DFT results

Calculations on a free-standing 0.44 nm diameter [10-10] nanowire of trigonal Pd2Al3 (P-3m1, No. 164) (Al4Pd3 per period, 7 atoms in total) with PBEsol on rescaled r²SCAN geometries (remark: partly reconstructed from the ideal cut; run without spin, though it may be magnetic) yield a DOS at E_F of 0.626 states/(eV atom).
Calculations on cadmium diffusing by the vacancy mechanism in tetragonal titanium trialuminide (TiAl3) (I4/mmm, No. 139) (replacing aluminum, with an aluminum-site vacancy as its partner) with PBEsol on r²SCAN geometries (remark: not checked against measurements; an upper bound; activation energies built on it missed their lab check) yield an E_m in the (001) plane of 0.91 eV, an upper bound on the 3D migration barrier of 1.51 eV and a highest saddle-point energy for solute jumps, relative to the most stable solute–vacancy pair of 0.85 eV.
With HISS, we obtain for substitutional nitrogen on the oxygen site in argutite (germanium(IV) oxide) (spin-polarized, total moment 1 μB at charge state 0 and 0 μB at charge state -1) (remark: such barriers missed their lab check, and real ones can be far lower) a classical electron capture barrier at charge 0 from the configuration coordinate diagram of 0.13 eV, a Marcus electron-capture barrier, q = 0 of 0.12 eV, a classical hole trapping barrier from configuration-coordinate potential energy curves, defect charge -1 before capture of 0.57 eV and an E_b (Marcus), hole capture, q = -1 of 0.54 eV.
With DFT (r2SCAN), we obtain for an O atom (bonded to 2 Ga and 1 Zn at 1.85 to 1.98 Å) (the lower in coupling of 2 such) in a-GaZnO (Ga:Zn = 2:1) (quenched structure 3, no defects) (remark: such values missed their lab check; a learned potential made the glass) a C_Q(¹⁷O) of 3.71 MHz and an asymmetry parameter of the nuclear quadrupole interaction of 0.33.